With DFT-PBEsol, we obtain for tetragonal AsMn3Ni (P4/mmm) (remark: not the ground state; doubtful) a largest atomic spin magnetic moment of 4.092 Bohr magnetons.
With DFT-PBE, we obtain for a sheet of ordered W0.5Mo0.5Se2 (uniaxial ΔL/L_0 = -0.75% along the in-plane direction orthogonal to a shortest lattice vector) an EA of 3.66 eV.
Calculations on In4BP5 (Cm) with PET-OMAD-S (machine-learned potential) yield a θ_D from the mean sound velocity of 324.0 K.
With DFT-PBEsol, we obtain for orthorhombic cobalt digermanide (CoGe2) (Cmce) ((001) plane strained biaxially by +1%, remaining dimensions unchanged) an average DOS within approximately ±0.4 eV of the Fermi level of 0.426 states/eV per atom, an E_strain of 2.925 meV atom⁻¹ and an average in-plane stress (tensile positive) of 3.343 GPa.
With DFT-PBE, we obtain for CSiO4 (Cmmm) a lowest zone-center optical phonon frequency (negative if imaginary) of -742.6 cm^-1, a mean high-frequency relative permittivity of 5.474 and a static refractive index n(0) averaged over directions of 2.340.
Calculations on ZrPtSe4 (P2/c) (-0.5% biaxial strain in the (100) plane) with PET-MAD-S 1.6+D3(BJ) (machine-learned potential) yield a mean atomic volume of 23.4 Å³ per atom.
Calculations on lonsdaleite germanium with DFT-PBEsol (remark: doubtful: the k-mesh, or the interpolation on it, may be too coarse) yield a lowest zone-center optical phonon frequency (negative if imaginary) of 49.03 cm^-1.
Calculations on InGaN2 (P3m1) (-0.75% uniaxial strain along [1-100]) with DFT-PBEsol (remark: doubtful: the gap is so narrow that the bands may be inverted) yield a conduction-band effective mass of 0.05 m₀.
Calculations on tetragonal ordered BaZr0.5Ti0.5O3 (P4/mmm) ([001] axis strained uniaxially by +2%) with rigid-ion Morse (force field) yield an E_strain of 3.998 meV atom⁻¹ and an axial stress under uniaxial loading (tensile positive) of 4.519 GPa.
Calculations on CrSi (P63/mmc) (no spin) with DFT-PBE yield an a-axis lattice constant of 4.051 angstrom, a length of lattice vector c of 4.590 angstrom, a density of 4.077 g/cc and a ⟨d_NN⟩ of 2.295 angstrom. Measurements on CrSi (P213) find a density of 5.43 g/cm³ (pycnometry).
Calculations on YIn2AlO6 (R3) (+1.6% uniaxial strain along [0001], other dimensions held) with DFT-PBE yield a conduction-band effective mass of 0.29 m₀.
With DFT-PBE, we obtain for rhombohedral CdCl6Pt (R-3) a C33 of 67.60 GPa, a C44 of 17.19 GPa, a Poisson's ratio ν_H in the Hill approximation of 0.318, a longitudinal sound speed in the polycrystalline material of 3.518 km/s, a polycrystalline transverse sound velocity of 1.817 km/s and a θ_D from the mean sound velocity of 212.8 K.
Calculations on BaCdF4 (R-3m) with PET-MAD-S 1.6 (machine-learned potential) yield a mean atomic volume of 16.2 Å³ per atom.
Calculations on monoclinic ordered Sn0.25Ge0.75Te (Pm) with rev-vdW-DF2 yield a density of 6.048 g/cc, a ⟨d_NN⟩ of 2.814 angstrom, an a-axis lattice constant of 4.577 angstrom, a lattice constant b of 4.266 angstrom, a length of lattice vector c of 11.91 angstrom and a lattice angle β of the conventional cell of 91.08 degrees.
With DFT-PBE, we obtain for trigonal HfS2Se2Sn (P3m1) (ε_biax = +3% in the (0001) plane) a computed energy band gap of 0.55 eV.
With DFT-r2SCAN, we obtain for W3MoS8 (P-6m2) (remark: doubtful: it includes the strain energy of another functional's geometry) an E_f of -0.92 eV atom⁻¹.